First-principles data

crystal & space group & method & remark & intrinsic charge-carrier density (n$_{i}$, 600 K) [cm^-3] & intrinsic charge-carrier density (n$_{i}$, 900 K) [cm^-3] \\
\hline
InAlSb2 & P-4m2 & r²SCAN with spin–orbit coupling & The undoped crystal's own electrons and holes change the coefficient by 10 μV/K or more up to 10¹⁸ per cm³ at 900 K, and the second set's often at heavier doping and lower temperature too. Those values hang on the gap, and on giving electrons and holes the same relaxation time. r2SCAN usually makes a gap too narrow. HSE06 gives these bands a gap of 1.02 eV & 6.2e+15 & 2.1e+17 \\